Computed values

Task: estimate the DFT-PBEsol result for the band of the rock of CH3 bonded to Si (mixed with the antisymmetric Si-C stretch of CH3 bonded to Si; the 2nd highest in wavenumber of 3 such; 2 modes per cell) at the reacting site after the step N-H* + SiMe3Cl → N-SiMe3* + HCl on β-Si3N4(0001) with 6.0 NH2 and 6.0 NH per nm² (1.5 nm² cell) (remark: not checked against measurements; the product may have lower forms).
Answer: surface-normal component of the infrared intensity per cell 9.4 km/mol

Q: What does DFT-PBEsol give for the band of the bend of OH bonded to Si (the lower in wavenumber of 2 such; one mode per cell) at the reacting site before the step O-H* + Hf(OMe)4 → O-Hf(OMe)3* + MeOH on α-cristobalite SiO2(101) with 4.9 single silanols per nm² (1.6 nm² cell) (remark: not checked against measurements)?
A: The surface-normal component of the infrared intensity per cell is 150 km/mol.

Q: What does DFT-PBEsol give for the band of the rock of CH3 bonded to N (mixed with the rock of CH3 bonded to C; rock of CH2 bonded to C and N; the higher in wavenumber of 2 such; 3 modes per cell) at the reacting site after the step Hf(NEtMe)4 → Hf(NEtMe)3* + NEtMe* on bare Si(100), with buckled dimers (p(2×2)) (1.2 nm² cell) (remark: not checked against measurements; the product may have lower forms)?
A: The surface-normal component of the infrared intensity per cell is 19 km/mol.

Q: What does DFT-PBEsol give for the band of the Si-H stretch of SiH bonded to three C (one mode per cell) at the reacting site before the step H* + H* → H2(g) (at an atom of a step's edge and the lower terrace's nearest (C-H and Si-H); with very narrow terraces) on bilayer-stepped 4H-SiC(0001) surface covered with adsorbed hydrogen (2.6 nm² supercell) (remark: not checked against measurements)?
A: The surface-normal component of the infrared intensity per cell is 9.3 km/mol.

Task: estimate the rev-vdW-DF2 result for the band of the Hf-Cl stretch of Cl bonded to Hf (one mode per cell) at the reacting site before the step (O)2HfCl2* + H2O → (O)2HfCl(OH)* + HCl (earlier: HfCl4 binds at O-H and loses Cl as HCl, then the grafted group loses Cl as HCl to another O-H) on hydroxylated monoclinic HfO2(-111) with terminal and bridging OH densities of 2.3 and 2.3 nm⁻² respectively (1.3 nm² supercell) (remark: not checked against measurements).
Answer: surface-normal component of the infrared intensity per cell 8.4 km/mol

Q: What does DFT-PBEsol give for the band of the bend of OH bonded to two Al (the highest in wavenumber of 3 such; 3 modes per cell) at the reacting site before the step O-H* + SiMe3(NMe2) → O-SiMe3* + HNMe2 on hydroxylated α-Al2O3(0001), with 15.3 bridging OH per nm² (1.4 nm² cell) (remark: not checked against measurements; rough, from few k-points)?
A: The integrated IR absorption intensity per cell, summed over both in-plane polarisations is 550 km/mol.

Q: What does DFT-PBEsol give for the band of the antisymmetric Si-C stretch of CH3 bonded to Si (mixed with the rock of CH3 bonded to Si; one mode per cell) at the reacting site after the step O-H* + SiMe3(NMe2) → O-SiMe3* + HNMe2 on hydroxylated (0001) face of wurtzite-phase ZnO with bridging OH at an areal density of 5.6 nm⁻² (1.1 nm² supercell) (remark: not checked against measurements; the slab has an unscreened polarization field; the product may have lower forms)?
A: The surface-normal component of the infrared intensity per cell is 0.1 km/mol.

Q: What does DFT-PBEsol give for the band of the bend of GeH bonded to three Si (mixed with the bend of GeH bonded to Ge and two Si; 2 modes per cell) at the reacting site before the step Si-H* + MoO2Cl2 → Si-MoO2Cl* + HCl on (2×1)-reconstructed Si0.5Ge0.5(100) surface with each dimer atom capped by a single H (1.2 nm² supercell) (remark: not checked against measurements; one random arrangement of the alloy; rough, from few k-points)?
A: The integrated IR absorption intensity per cell, summed over both in-plane polarisations is 550 km/mol.